Calculated properties

According to r²SCAN+rVV10, the ligand transfer F* + Al(C2H5)3 → C2H5* + AlF(C2H5)2, which hands C2H5 to a top Hf atom (originally bonded to 6 F) on HfF4(100) (1.52 nm² cell) (remark: not checked against measurements) has an adsorption energy before reaction (negative if bound) of -1.78 eV, a reaction energy (from the separated reactants to the separated products) of 0.09 eV, a reaction energy (from the separated reactants to the adsorbed products, before desorption) of -1.98 eV, a desorption energy of the gaseous product of 2.07 eV and a reaction energy (from the separated reactants to the separated products, in the surface's lowest form found) of -0.08 eV.
At the r²SCAN on HSE06 geometries level, a Rh dopant on an Al site in alpha-Al2O3 (R-3c, No. 167) (charge -1, spin 1/2, about C1 symmetry, nucleus: O with 4 Al at 1.81 to 2.01 Å, 4.27 Å from the atom with the most spin) (remark: in a test radical the isotropic part was over 25% off the all-electron value) shows an isotropic ¹⁷O hyperfine coupling a of -5.07 MHz and an axial ¹⁷O hyperfine coupling b (A∥ = a + 2b) of -0.71 MHz.
According to r²SCAN, migration of the Al_Ca–V_Ca pair in α-CaF2 (path: the lowest for long-range travel, charge -1) (remark: not checked against measurements) has a migration barrier of 1.56 eV.
According to r²SCAN+rVV10, a (0001) slab of GaN in the wurtzite structure between the VO2 faces of shorted SrVO3(001) electrodes (abrupt single-domain model, 8 cation planes across the film, cubic perovskite SrVO3 lattice-matched to the film by strain) (remark: this method missed its lab check; an electrode reconstructed; sensitive to spin; a band edge is near the Fermi level in r2SCAN+rVV10, so carriers may spill into the film; includes any change in the interface's bonding) has a change in the electron barrier on polarization switching (pointing away from the electrode minus toward it) of 1.58 eV and an effective screening length of 0.056 Å.
According to LC-ωPBE-D3(BJ)/SMD//B3LYP-D4, In-O bond scission in In(OH)2(H2O)-OSi(OH)3 (In silicate cluster model) by aqueous HF in the presence of H3O⁺ (with 3 extra waters treated explicitly, 1 mol L⁻¹ preassembled etchant, metal first coordinates the incoming group) (remark: this method missed its lab check; the change with temperature is unreliable; the metal has fewer neighbors than in many solids, so may react far more easily than its film; the metal may hold too few waters; ωB97M-V's barriers on metals are below measured ones; forms with a further bridge, which can be much lower, were left out) has a log10 of the Eyring rate per bond in s⁻¹ (80 °C, 1 mol/L of preassociated etchant) of 6.3.
At the HSE level, an Al–S defect pair (Al_Si–S_O) in α-quartz SiO2 (charge 0, spin 1/2, about C1 symmetry, nucleus: O with 2 Si at 1.59 to 1.62 Å, 3.02 Å from the atom with the most spin) shows an isotropic ¹⁷O hyperfine coupling a of -2.80 MHz, an axial ¹⁷O hyperfine coupling b (A∥ = a + 2b) of -4.76 MHz, a quadrupole coupling eQVzz/h of ¹⁷O of -5.33 MHz, a field-gradient asymmetry η of 0.28, a net spin on the atom (in its Voronoi cell) of 0.027 electrons and a net s spin on the atom (in its PAW sphere) of 0.001 electrons.
According to HISS, a V_O–H complex near the m-HfO2(001)/a-SiO2 interface (z = 0.2 Å into m-HfO2, with z = 0 at interface 1) (remark: one site in one model; not checked against measurements) has a binding energy (positive if bound) relative to a free H atom (charge -1 before and after) of 3.40 eV and a binding energy (positive if bound) relative to a free H atom (Fermi level at the CBM of monoclinic HfO2) of 3.18 eV.
According to HSE06 ΔSCF on r²SCAN+rVV10 geometries, a C atom (bonded to H, O and 2 C) of intact adsorbed AlMe2(OiPr) on bare (110) face of GaAs (surface coverage 0.74 nm⁻²) (remark: its lab check passed, but had no case like this) has a core-level C 1s binding energy (from the vacuum level of the adsorbate-free surface, calibrated to one measured line) of 291.30 eV.
According to r²SCAN+rVV10, a bilayer of boron phosphide on MoSSe (S-Mo-Se from the bottom) with its upper layer shifted 5/12 of the cell's long diagonal from AbA Ab stacking (sites lettered from the bottom, anions in capitals, strained to a common lattice, AbA Bc is at 1/3) (remark: not checked against measurements) has an energy relative to AbA Bc stacking of 9.33 meV per unit cell, an interlayer spacing between the facing atomic planes of 3.519 Å and an electrostatic potential step (vacuum above minus below) of 865.4 mV.
According to RPBE//rev-vdW-DF2, SiHI2 adsorbed on Si-terminated Mo3Si(110) precovered with 11.8 Si per nm² (1.35 nm² cell) (remark: the same calculation in rev-vdW-DF2 missed its lab check on clean surfaces) has a formation energy (against HI(g), SiH4(g) and H2(g)) of -1.45 eV.
At the HSE06 on r²SCAN+rVV10 geometries level, the tetragonal (P42/nmc) phase of Hf0.5Zr0.5O2 doped with Mg on 3.12% of cation sites, with 1.56% of the O sites vacant for charge compensation (coherent with the (001) plane of the polar phase at +1% biaxial strain, in its own most stable orientation, one SQS supercell (Zr16Hf15MgO63)) (remark: not checked against measurements; the tetragonal cell is distorted, and is tetragonal only on average) shows a highest filled level relative to the polar Pca21 film's (aligned at the anions) of -0.09 eV and a lowest empty level relative to the polar Pca21 film's (aligned at the anions) of 0.28 eV.
At the ωB97M-V/SMD//B3LYP-D4 level, the scission by aqueous HF2⁻ of the Hf–N bond in a HfF3-NH2 cluster modeling the oxidized surface of hafnium nitride (3 added explicit waters, c(etchant) = 1 mol/L, via initial addition of the new group to the metal) (remark: this method missed its lab check; includes the metal's uptake of water; the metal may hold too few waters) shows an electronic energy of the reactant complex relative to the separated reactants of -221.4 kJ/mol, an electronic energy of the first transition state relative to the separated reactants (Hf-F forms and H transfer) of -203.4 kJ/mol, an electronic energy of the first intermediate relative to the separated reactants (with the bond whole and a new group other than water on the metal) of -257.3 kJ/mol, an electronic energy of the second transition state relative to the separated reactants (Hf-F forms) of -239.4 kJ/mol, an electronic energy of the second intermediate relative to the separated reactants (with the bond whole and a new group other than water on the metal) of -301.0 kJ/mol and an electronic energy of the third transition state relative to the separated reactants (Hf-N breaks) of -257.9 kJ/mol.
According to one-shot HSE06 on r²SCAN+rVV10 orbitals and geometries, an unsupported (111) nanosheet comprising 6 cationic layers of orthorhombic Pca21-HfO2 (polar c axis, 1 OH⁻ and 1 H⁺ on the positive and negative faces respectively, doping 2 La_Hf and 1 O vacancy per 45 Å², dopants at the negative-face surface cation layer) (remark: not checked against measurements; includes a lasting rearrangement of the host; sensitive to the arrangement of H; the k-mesh can miss a band edge) has an ionisation energy (polarization's positive face) of 7.28 eV, an ionisation energy (polarization's negative face) of 6.05 eV, an electron affinity (polarization's positive face) of 2.06 eV, an electron affinity (polarization's negative face) of 0.84 eV and a theoretical band gap (counting any surface states) of 5.2 eV.
At the HSE06-D3//r²SCAN+rVV10 level, atomic N adsorbed on β-Si3N4(0001) with 6.0 Cl and 6.0 NH per nm² (coverage of 0.67 nm⁻²) (remark: not checked against measurements; at best metastable, as a reacted form is lower in r2SCAN+rVV10; a bond of the surface opens) shows an adsorption energy (negative if bound) of -1.12 eV and an adsorption energy (against half a free N2 molecule) of 3.78 eV.
According to r²SCAN+rVV10//rev-vdW-DF2, the reaction Rh(EtCp)* + O* → Rh(cyclo[C(CHCH3)CHCHCHCH])* + OH* on Rh(100) (remark: the same calculation in rev-vdW-DF2 missed its lab check; the barrier may be too low, as DFT didn't follow the whole path) has an activation barrier from the separately adsorbed reactants of 1.00 eV.
At the DD-r²SCAN level, a Si–O defect pair (Si_C–O_i) in 4H-SiC (k configuration on the C sublattice, M(q = +1) = 1 μ_B, M(q = 0) = 0 μ_B) (remark: one charge is never the lowest (negative U); such values missed their lab check) shows a vertical emission energy if radiative (electron capture at charge +1) of 1.34 eV, a vertical photoionization energy (electron release from charge 0) of 2.94 eV, a vertical emission energy if radiative (hole capture at charge 0) of 0.56 eV and a vertical photoionization energy (hole release from charge +1) of 2.17 eV.
At the ωB97M-V//r²SCAN+rVV10 level, the reaction Cr(CH3COO)2* + CH3COOH(g) → Cr(CH3COO)3* + H* (on O) at a top Cr atom (originally bonded to 5 O) on bare Cr2O3(01-12) (1.32 nm² cell) (remark: not checked against measurements; a state may be metastable; the last uptake includes an O atom's return to its site) shows a reaction energy of the ligand's uptake of -2.63 eV.
According to r²SCAN, a Ge dangling bond backed by two Ge and one O, with the dangling-bond Ge swapped for Al, near the GeO2 interface on Ge(001) (at a depth of 0.8 Å in the Ge from interface 1) (remark: one site in one model; shallow levels aren't counted; the defect moves or rebonds away from this site) has a stable charge across the gap of Ge of -2 e.
At the r²SCAN ΔSCF on r²SCAN+rVV10 geometries level, an O atom (in C4H11O3Ti; bonded to H and Ti; accepting an H bond from O, donating an H bond to O) of the adsorbed product of the step O-Ti(OEt)3* + H2O → O-Ti(OH)(OEt)2* + EtOH (earlier: Ti(OEt)4 monomer binds at O-H and loses OEt as EtOH) on hydroxylated anatase TiO2(001) surface (4.7 terminal OH/nm²) (surface coverage 0.78 nm⁻²) (remark: its lab check passed, but had no case like this; the real surface's full reconstruction is left out; the product may have lower forms) shows a core-level O 1s binding energy (from the vacuum level of the adsorbate-free surface, calibrated to one measured line) of 536.50 eV, a core-level O 1s binding-energy shift (relative to the substrate's own line) of 0.85 eV, an initial-state part of the O 1s shift (relative to the substrate's own line) of -0.37 eV and a final-state (screening) part of the O 1s shift (relative to the substrate's own line) of 1.22 eV.
At the binary-encounter-Bethe (BEB) theory on G0W0 levels//ωB97X-D3(BJ) level, gaseous Ru(OMe) (name: methoxoruthenium) (remark: not checked against measurements) shows an electron-impact ionization rate coefficient (Maxwellian electrons, kT = 2 eV) of 1.2e-15 m³/s, an electron-impact ionization rate coefficient (Maxwellian electrons, kT = 3 eV) of 6.3e-15 m³/s, an electron-impact ionization rate coefficient (Maxwellian electrons, kT = 5 eV) of 2.9e-14 m³/s and an electron-impact ionization rate coefficient (Maxwellian electrons, kT = 10 eV) of 1.1e-13 m³/s.
According to B3LYP-D4/C-PCM, the intermediate for aqueous cleavage of the Si-Ge bond in the SiH(GeH3)(OH)-GeH3 cluster model of SiGe by HF in the presence of H3O⁺ (3 further explicit waters, etchant at 1 mol/L, its parts already together, associative path; at this point: adduct) has a Si-Ge distance (bond to the leaving group) of 2.394 Å, a Si-F distance (new bond) of 1.707 Å and an angle between the new bond and the bond to the leaving group of 98 degrees.
According to HSE, an Al–Ti defect pair (Al_Ga–Ti_Ga) in β-Ga2O3 (C2/m, No. 12) (charge 0, spin 1/2, on the Ga site with 6 O at a mean 2.00 Å and the Ga site with 6 O at a mean 2.00 Å, about C1 symmetry, nucleus: Ga with 4 O at 1.83 to 1.86 Å, 3.46 Å from the atom with the most spin) (remark: rough, as it's sensitive to the k-mesh; the isotropic part lacks core polarization) has an isotropic ⁶⁹Ga hyperfine coupling a of 7.76 MHz and an axial ⁶⁹Ga hyperfine coupling b (A∥ = a + 2b) of 0.57 MHz.
At the LAK on r²SCAN geometries level, an O atom (bonded to 2 In and 1 Zn; 3.59 Å from the defect) at an O vacancy with one H 2.3 Å away (charge -1; as H on metal; the missing O was bonded to 3 In; the metals nearest to the vacant site are In at 1.5 Å, In at 1.9 Å, In at 2.3 Å, In at 3.1 Å and In at 3.5 Å) in a-In–Ga–Zn–O with cation ratio In:Ga:Zn = 10:1:1 (remark: such values missed their lab check; a learned potential made the glass; it may ionize in a larger cell; metals trap two of the electrons, and in HSE06 such forms are almost never as stable as charge +1) shows a quadrupole coupling C_Q of ¹⁷O of 3.55 MHz.
At the harmonic transition-state theory on RPBE//rev-vdW-DF2 level, the reaction Pt(CH3)2(CO)2* → Pt(CH3)(CO)2* + CH3* on Si-terminated PtSi(011) (axes b < a < c) precovered with 2.5 H per nm² (lateral cell area: 1.58 nm²) (remark: it may split as it lands; may be too fast, as any rise to the separated fragments isn't counted) shows a log10 of the forward rate constant in s⁻¹ (200 °C) of 8.4, a log10 of the forward rate constant in s⁻¹ (300 °C) of 9.1 and a log10 of the forward rate constant in s⁻¹ (400 °C) of 9.5.
At the HSE06 ΔSCF on r²SCAN+rVV10 geometries level, an O atom (bonded to Mo; one of 2 alike) of intact adsorbed MoO2Cl2 on AlN(10-10), with one F on each top Al and one H on each top N (surface coverage 1.08 nm⁻²) (remark: its lab check passed, but had no case like this) shows a core-level O 1s binding energy (from the vacuum level of the adsorbate-free surface, calibrated to one measured line) of 537.15 eV.
According to r²SCAN+rVV10, one triplet O2 molecule in TiSi2O6 (amorphous) (remark: not checked against measurements; a learned potential made the glass; the search can miss sites where the gas takes an electron or reacts) has a barrier to permeation (highest point of the easiest path through the glass, relative to the free gas, median over 5 cells) of 0.68 eV, a barrier to permeation with zero-point energy (highest point of the easiest path through the glass, relative to the free gas, median over 5 cells) of 0.73 eV, a barrier to diffusion (highest point of the easiest path through the glass, relative to the lowest site, median over 5 cells) of 1.00 eV and a barrier to diffusion with zero-point energy (highest point of the easiest path through the glass, relative to the lowest site, median over 5 cells) of 1.01 eV.
At the HSE level, a Ge vacancy in argutite (GeO2) (M_tot = 1 μ_B at q = -1, M_tot = 2 μ_B at q = -2, metastable state at q = -1) (remark: may be a broken-symmetry spin state) shows a mass-weighted displacement ΔQ between the charge states (-1/-2) of 2.13 amu^½ Å and a largest displacement of an atom between the charge states (-1/-2) of 0.16 Å.
At the ωB97X-D3(BJ) level, the reactant complex of the gas-phase ligand exchange Rh(EtCp)(chd) + AlCl3 → Rh(chd)Cl + Al(EtCp)Cl2 (singlet; chd: 1,3-cyclohexadiene) shows a Rh-C distance (bond that the reaction breaks) of 2.23 Å, a Rh-C Mayer bond order (bond that the reaction breaks) of 1.57, a Al-Cl distance (bond that the reaction breaks) of 2.11 Å, a Al-Cl Mayer bond order (bond that the reaction breaks) of 1.15, a Rh-Cl distance (bond that the reaction forms) of 5.13 Å and a Rh-Cl Mayer bond order (bond that the reaction forms) of 0.00.
At the rev-vdW-DF2//r²SCAN+rVV10 level, the etch step *HfF4 + HCl(g) → *HfF4-Cl + H (on 1 O), where Cl is shared with Hf (HCl splitting its H-Cl bond) on amorphous HfO2 (6.7 F nm⁻²) (initial bond lengths at one Hf site: Hf–O 1.96, 2.03, 2.03 Å, Hf–F 2.16, 2.18, 2.25, 2.43 Å, cell area 1.19 nm²) (remark: not checked against measurements; one patch of a glass that a learned potential made; one site of one small amorphous model; the surface is metastable, as it has a lower form) shows an adsorption energy before reaction (negative if bound) of -0.58 eV.
According to LAK on r²SCAN geometries, an O atom (bonded to 3 Ga; 3.79 Å from the defect) at interstitial H (charge -1; as a hydroxyl; nearest metals Zn at 2.3 Å, Ga at 2.3 Å, Ga at 2.4 Å, Ga at 2.7 Å and Ga at 3.0 Å) in gallium zinc oxide (amorphous, 5 Ga per 1 Zn) (remark: such values missed their lab check; a learned potential made the glass; metals trap two of the electrons; includes a lasting rearrangement of the glass) has a quadrupole coupling C_Q of ¹⁷O of 3.84 MHz.
According to r²SCAN on HSE06 geometries, a Cu–S defect pair (Cu_Zn–S_O) in ZnO (charge 0, spin 1/2, about Cs symmetry, nucleus: O with 4 Zn at 1.97 to 1.98 Å, 5.4 Å from the atom with the most spin) (remark: in a test radical the isotropic part was over 25% off the all-electron value) has an isotropic ¹⁷O hyperfine coupling a of -5.58 MHz and an axial ¹⁷O hyperfine coupling b (A∥ = a + 2b) of -1.98 MHz.
At the HISS level, a Si vacancy near the interface of Si4O5N2 on Si(001) (1.0 Å into the Si from interface 1, at a site bonded to 1 O + 3 Si) (remark: one site in one model; one charge is only metastable; a nearby site is lower; a lower state of another sort isn't counted; the same calculation in HSE06 missed its lab check) shows a transition level above valence band of Si (0/-1) of 1.56 eV.